* Ir2ZrGe (space group Cmcm): DFT-r2SCAN reflectance (450 nm) 48 %, reflectance (550 nm) 52 %, reflectance (633 nm) 52 %, reflectance (650 nm) 52 %
* Ti3MoGa4 (space group Pmn21): DFT-r2SCAN reflectance (450 nm) 49 %, reflectance (550 nm) 51 %, reflectance (633 nm) 52 %, reflectance (650 nm) 52 %